Computed values

Task: estimate the HSE06-D3(BJ) on r2SCAN+rVV10 geometries result for AP-stacked bilayer PtSe<sub>2</sub> along the sliding path from AbC AcB to AbC BaC (under +2% biaxial strain, stacking listed bottom to top, anions in uppercase) (remark: not checked against measurements).
Answer: change in electrostatic potential difference across the slab (vacuum above minus vacuum below) -179.7 mV and 2D switchable OOP polarization (half the absolute change in dipole moment per area) 0.796 pC/m

Task: estimate the r²SCAN result for amorphous Ga<sub>2</sub>O<sub>3</sub> with an O vacancy (remark: a learned potential made the glass; not checked against measurements; the RPA puts such levels lower in energy).
Answer: σ[ε(+2/0)], site-to-site 0.39 eV, transition energy E(+2/0), standard deviation over sites, after any downhill jump in each charge state 0.29 eV and σ of the (+2/0) transition level over sites, same site for both charge states 0.35 eV